Calculated properties

[SCAN+rVV10] Co5 Ni3 (Cmmm), uniaxial strain ∥ [100]: +0.75% (remark: doubtful: the run may have ended in a false, metastable or unconverged electronic or spin state): net moment = 1.41 μB per atom
[r²SCAN+D3(BJ)] V2Sn2S3Se5 (P3m1), spins alternating (10-10) planes: net moment = 0.00 μB per atom
[hybrid DFT (HSE06)] BaMgSn2O6 (R3): calculated smallest direct gap = 3.817 eV
[r²SCAN+D3(BJ)] C14H4S12 (P-1): lattice constant a = 6.168 Å, lattice constant b = 6.378 Å, lattice constant c = 12.16 Å, density = 2.035 g/cm³, mean distance to the nearest neighbour = 1.437 Å, shortest distance from H to its first shell of neighbours = 1.083 Å
[DFT (r2SCAN)] Au2 Ba2 Hf1 S5 (C2/m): mean distance from the Au site to its 4 nearest neighbours = 2.685 Å
[DFT (r2SCAN)] Co6 Ge6 Hf1 (P6/mmm), -1.6% biaxial strain parallel to (101̄0): lattice constant c = 7.557 Å, density = 9.844 g/cm³, mean distance to the nearest neighbour = 2.395 Å, shortest distance from Co to its first shell of neighbours = 2.369 Å, longest distance from Co to its first shell of neighbours = 2.605 Å, strain normal to the (10-10) plane = 1.095 %
[DFT (r2SCAN)] Ag1 Al1 Ga1 Pd5 (I4mm): energy of formation = -0.54 eV per atom
[r²SCAN0] Ga1 O2 Sb1 Se1 (P4mm), under biaxial strain of +1.5% in the (001) plane, other dimensions fixed: calculated band gap = 2.34 eV
[DFT (PBEsol)] FeCuSi (Cmcm), at 4 GPa: net moment = 0.00 μB per atom
[DFT (r2SCAN)] Ag3Rh3Ni6Al4 (Cm): elastic Debye temperature = 374.8 K
[MS-B86bl] HfZn3AlGa2 (C2/c): density of states within about 0.4 eV of the Fermi level = 0.281 states/eV per atom
[DFT (r2SCAN)] In2 Se1 (Pnnm): longest distance from Se to its first shell of neighbours = 3.191 Å
[hybrid DFT (HSE06)] Al1 Ge3 Mo1 V1 (Cm): density of states within about 0.4 eV of the Fermi level = 0.346 states/eV per atom
[rev-vdW-DF2] Br1 I1 (Cmcm), -2% biaxial strain parallel to (001) (remark: doubtful: it relaxed to a cell whose proportions differ from the given one's by over 8%): mean electron mass = 0.84 electron masses
[PET-MAD-S 1.6 (machine-learned potential)] ordered Ca₂NBr₀.₅I₀.₅ (R3̄m): bulk modulus = 55 GPa
[DFT (r2SCAN)] Cd2Hg2SSe3 (P3m1): volume = 28.4 Å³ per atom